formula	space group	functional	remark	result
Sc4HfAl5 intermetallic	#123	DFT-r2SCAN	-	CIE L* 76; CIELAB a* (+ red, − green) 1; CIELAB b* (+ yellow, − blue) 2; C* 3
LaF3	P63/mmc	DFT-r2SCAN	-	nearest-neighbour bond length d(La–F) 2.40 Å
K2MnSe2	Ibam	r2SCAN+rVV10	-	n(K 3p) per atom summed over filled states 6.0; mean energy of the filled potassium 3p states measured from the valence band edge -13.67 eV; n(Mn 3d) per atom summed over filled states 5.4; mean energy of the filled manganese 3d states measured from the valence band edge -2.24 eV; n(Se 4p) per atom summed over filled states 5.2; mean energy of the filled selenium 4p states measured from the valence band edge -1.72 eV
GeAs4Te7	#164	r2SCAN+rVV10	-	n(As 4p) per atom summed over filled states 3.0; mean energy of the filled arsenic 4p states measured from the valence band edge -4.27 eV; n(Te 5s) per atom summed over filled states 1.9; mean energy of the filled tellurium 5s states measured from the valence band edge -11.29 eV; n(Te 5p) per atom summed over filled states 4.1; mean energy of the filled tellurium 5p states measured from the valence band edge -2.92 eV
C12H24B2F8GdNa5O21	#155	r2SCAN+rVV10	-	hydrostatic pressure coefficient of the energy gap 70.1 meV/GPa; computed V(dE_g/dV) -1.55 eV; computed change in the smallest direct energy gap per unit volumetric strain -1.55 eV; slope of ln(magnetic moment) vs. ln(volume) 0.00; bulk modulus B 22.2 GPa
Ba3InAlSn2 intermetallic	#44	DFT-r2SCAN	metallic, and in good metals electrons carry most of the heat	ratio of bulk to shear moduli (K/G) 1.55; longitudinal speed of sound 3.47 km/s; transverse sound velocity 2.04 km/s; average elastic wave velocity v_m 2.26 km/s; characteristic Debye temperature Θ 202 K; minimum lattice thermal conductivity 0.38 W m-1 K-1
Mg2Cs2SbAs	#99	r2SCAN+rVV10 shifted to the HSE06 gap	-	computed excess of the optical onset over the energy gap 0.36 eV; direct absorption onset at α = 10 μm⁻¹ 2.73 eV; α_dir(589 nm) 1.9 per μm; ideal solar conversion efficiency of a 0.5 micron thick PV cell without phonon-assisted absorption 20.3 %
Sr3MgGe2 (strontium magnesium germanide)	#72	DFT-r2SCAN	-	computed VBM–CBM gap 0.71 eV
Ca3Pt4Ga2 intermetallic	#12	DFT-r2SCAN	-	interband imaginary permittivity ε″ at 3 eV 7.5; interband imaginary permittivity ε″ at 5 eV 5.2
TaS2I2	P-1	r2SCAN+rVV10	-	cell volume per atom 28.7 Å³ per atom
CoNi5Ir6 intermetallic	#71	DFT-r2SCAN	-	spontaneous magnetization 0.15 T; spin polarization of the density of states at the Fermi level -2 %
InTa3Se6 (indium tantalum selenide)	#193	r2SCAN+rVV10	-	DOS at E_F with SOC 0.52 per eV per atom